LaB6 (No. 221)
functional: DFT (LDA)
D(E) averaged from about 0.2 eV below to about 0.2 eV above E_F: 0.117 states/eV per atom
shear modulus (VRH average): 138.7 GPa
Hill-averaged Young's modulus: 332.9 GPa
elastic stiffness c11: 500.2 GPa
elastic stiffness c12: 27.79 GPa
elastic stiffness c44: 95.61 GPa
lab value: Young's modulus 479 GPa (CaB6 type), C11 453.3 GPa (single crystal, 300 K, sound velocity), C12 18 GPa (single crystal, 200 K, ultrasonic), C44 90.1 GPa (single crystal, 300 K, sound velocity)

InAlAsBi (No. 156)
functional: WC
D(E) averaged from about 0.2 eV below to about 0.2 eV above E_F: 0.173 states/eV per atom
avg. Fermi velocity v_F: 3.295 10⁵ m/s

HfSi4C3Ge2 (No. 160)
functional: rev-vdW-DF2
D(E) averaged from about 0.2 eV below to about 0.2 eV above E_F: 0.316 states/eV per atom

rock-salt InN (No. 225)
functional: DFT-PBE
D(E) averaged from about 0.2 eV below to about 0.2 eV above E_F: 0.025 states/eV per atom
shear modulus (VRH average): 93.83 GPa
Hill-averaged Young's modulus: 234.3 GPa
elastic stiffness c11: 247.7 GPa
elastic stiffness c12: 109.3 GPa
elastic stiffness c44: 115.1 GPa

AlGaNSb (No. 25)
functional: DFT-PBE
D(E) averaged from about 0.2 eV below to about 0.2 eV above E_F: 0.318 states/eV per atom
avg. Fermi velocity v_F: 7.411 10⁵ m/s

full-Heusler Co2MnSi, at 2.5 gigapascals
functional: WC
D(E) averaged from about 0.2 eV below to about 0.2 eV above E_F: 0.300 states/eV per atom
avg. Fermi velocity v_F: 5.183 10⁵ m/s
spin polarization P close to the Fermi level: 97.82 %
largest atomic spin magnetic moment: 2.849 μB
lab value: Co2MnSi (L21, Fm-3m) at ambient pressure: ordered moment 3.6 μB (for Mn)

ordered PbGe0.25Sn0.75 (No. 8)
functional: DFT-r2SCAN
D(E) averaged from about 0.2 eV below to about 0.2 eV above E_F: 0.167 states/eV per atom

RuBC (P-6m2), on the lattice of FeBC
functional: DFT-PBEsol
D(E) averaged from about 0.2 eV below to about 0.2 eV above E_F: 0.776 states/eV per atom
avg. Fermi velocity v_F: 3.959 10⁵ m/s

ZnPdBaAs2 (No. 12), +1.6% isotropic strain within the (001) plane
functional: DFT-PBE
D(E) averaged from about 0.2 eV below to about 0.2 eV above E_F: 0.479 states/eV per atom
strain energy: 3.481 meV atom⁻¹
average in-plane stress (tensile positive): 1.672 GPa

AgLi (No. 221), lattice fixed to that of ScAg
functional: DFT-r2SCAN
D(E) averaged from about 0.2 eV below to about 0.2 eV above E_F: 0.294 states/eV per atom
avg. Fermi velocity v_F: 9.322 10⁵ m/s

SnReWSe6 (No. 8)
functional: DFT (LDA)
D(E) averaged from about 0.2 eV below to about 0.2 eV above E_F: 0.341 states/eV per atom

Fe2Co2PtNi (P4mm), +3.6% biaxial strain in the (001) plane
functional: DFT-PBE
D(E) averaged from about 0.2 eV below to about 0.2 eV above E_F: 0.764 states/eV per atom
spin polarization P close to the Fermi level: -59.97 %
largest atomic spin magnetic moment: 2.806 μB
average in-plane stress (tensile positive): 5.487 GPa

Nb6W (No. 69)
functional: DFT (LDA)
D(E) averaged from about 0.2 eV below to about 0.2 eV above E_F: 1.184 states/eV per atom

NbGeSb (P4/nmm), +3% uniaxial strain along [110], other dimensions held
functional: AM05
D(E) averaged from about 0.2 eV below to about 0.2 eV above E_F: 0.295 states/eV per atom

HfTiW4 (F-43m), +4.5% shear strain between [001] and [110]
functional: optB88-vdW
D(E) averaged from about 0.2 eV below to about 0.2 eV above E_F: 0.452 states/eV per atom

Zr4Si3Ge (P2/m), on the lattice of Ti4Si3Ge
functional: DFT-PBEsol
D(E) averaged from about 0.2 eV below to about 0.2 eV above E_F: 0.352 states/eV per atom

Sn4InPdAu2 (No. 10), -0.75% isotropic strain within the (001) plane
functional: WC
D(E) averaged from about 0.2 eV below to about 0.2 eV above E_F: 0.426 states/eV per atom

Mn2FeCo (P4mm), +1.5% biaxial strain in the (110) plane, other dimensions held
functional: PW91
D(E) averaged from about 0.2 eV below to about 0.2 eV above E_F: 0.899 states/eV per atom
avg. Fermi velocity v_F: 1.940 10⁵ m/s
spin polarization P close to the Fermi level: 56.42 %
largest atomic spin magnetic moment: 2.663 μB

VMoSe4 (No. 187)
functional: optB88-vdW
D(E) averaged from about 0.2 eV below to about 0.2 eV above E_F: 0.159 states/eV per atom
spin polarization P close to the Fermi level: -37.45 %
largest atomic spin magnetic moment: 1.045 μB

TaGa3 (I4/mmm), at 9 GPa
functional: DFT-PBE
D(E) averaged from about 0.2 eV below to about 0.2 eV above E_F: 0.174 states/eV per atom
ρλ along the c-axis: 33.54 10⁻¹⁶ Ω m²

GaGeSbS4 (No. 119)
functional: DFT (LDA)
D(E) averaged from about 0.2 eV below to about 0.2 eV above E_F: 0.201 states/eV per atom

HfZr2NbN4 (R3m), -1.5% uniaxial strain along [0001]
functional: DFT-r2SCAN
D(E) averaged from about 0.2 eV below to about 0.2 eV above E_F: 0.341 states/eV per atom
strain energy: 2.650 meV atom⁻¹
σ (uniaxial, tension positive): -4.690 GPa

Si2CGe (No. 156)
functional: DFT-PBE
D(E) averaged from about 0.2 eV below to about 0.2 eV above E_F: 0.166 states/eV per atom

ScLa (No. 123), +2% biaxial strain parallel to (001), zero out-of-plane strain
functional: DFT-PBEsol
D(E) averaged from about 0.2 eV below to about 0.2 eV above E_F: 1.161 states/eV per atom
avg. Fermi velocity v_F: 3.750 10⁵ m/s